Simulation summary

Within RPBE, a single Mo adatom on W(110) with Al in a quarter of its top layer (remark: not checked against measurements; the added element's arrangement is assumed) is found to have a lowest hopping diffusion barrier of 1.502 eV. Within DFT-PBEsol, a single copper adatom on copper (100) with a quarter-monolayer iodine coverage (remark: not checked against measurements; the added element's arrangement is assumed) is found to have a lowest hopping diffusion barrier of 0.500 eV.